ScCu$_2$InO$_4$ (No. 10), neutral O interstitial (O$_{i}$), 32-atom cell, from the pure elements by GGA-PBE -> formation energy -0.25 eV
GeSi$_2$N$_4$ (No. 6), neutral Ge vacancy (VGe) (site 2 of 2), 28-atom cell, from the pure elements by SevenNet-0 (machine-learned potential) -> formation energy 8.41 eV
α-BeO, neutral Be vacancy (VBe), under +2.4% of biaxial strain in the (0001) plane, 36-atom cell, Be-rich by MACE-MPA-0 (machine-learned potential) -> formation energy 7.90 eV
K$_2$Hg$_2$BiSb (No. 187), neutral Bi on the Sb site (BiSb), 24-atom cell, from the pure elements by revPBE (remark: doubtful: it includes the strain energy of another functional's geometry) -> formation energy 0.32 eV